Calculated properties

PBEsol predicts that NbVO5 (Ama2) (+3.6% biaxial strain in the (001) plane) (remark: without LO-TO splitting) has a highest Γ-point phonon frequency of 1027 cm^-1. r2SCAN predicts that tetragonal Be₄HgS₅ (No. 119) (-3% [110] uniaxial strain) (remark: without LO-TO splitting) has a highest Γ-point phonon frequency of 648 cm^-1. PET-OMAD-S (machine-learned potential) gives hexagonal WSc₂B₆ (No. 191) (remark: without LO-TO splitting) a highest Γ-point phonon frequency of 880 cm^-1. HSE06 gives tetragonal GaHfCo₂ (No. 123) ((001) plane strained biaxially by -1.5%) (remark: without LO-TO splitting) a highest Γ-point phonon frequency of 258 cm^-1. r2SCAN predicts that monoclinic FeZr₂Ge (No. 11) (remark: without LO-TO splitting) has a highest Γ-point phonon frequency of 246 cm^-1. r2SCAN predicts that Li2PbCl4 (C2/m) (remark: without LO-TO splitting) has a highest Γ-point phonon frequency of 390 cm^-1. PBEsol predicts that tetragonal In₂Cu₅Au (No. 139) (remark: without LO-TO splitting) has a highest Γ-point phonon frequency of 221 cm^-1. r2SCAN gives tetragonal TlV₂ (No. 139) (remark: without LO-TO splitting) a highest Γ-point phonon frequency of 299 cm^-1. PBEsol predicts that rhombohedral Al₅In₂As₄Sb₃ (No. 160) (remark: without LO-TO splitting) has a highest Γ-point phonon frequency of 363 cm^-1. r2SCAN gives tetragonal Cs₂TeCl₄I₂ (No. 87) (remark: without LO-TO splitting) a highest Γ-point phonon frequency of 260 cm^-1. HSE06 predicts that CrAlF6 (R-3) (remark: without LO-TO splitting) has a highest Γ-point phonon frequency of 689 cm^-1. r2SCAN gives GaAl2N3 (P4/nmm) (at 5 GPa) (remark: without LO-TO splitting) a highest Γ-point phonon frequency of 846 cm^-1. PBEsol gives cubic NbS (No. 221) (remark: without LO-TO splitting) a highest Γ-point phonon frequency of 399 cm^-1. PBEsol predicts that TaWMo4 (Cmmm) (-1% biaxial strain in the (010) plane) (remark: without LO-TO splitting) has a highest Γ-point phonon frequency of 280 cm^-1. PBEsol predicts that triclinic PbZrSrO₅ (No. 2) (remark: without LO-TO splitting) has a highest Γ-point phonon frequency of 739 cm^-1. PET-OMat-S (machine-learned potential) gives Cs2LiScCl6 (P-3m1) (remark: without LO-TO splitting) a highest Γ-point phonon frequency of 371 cm^-1.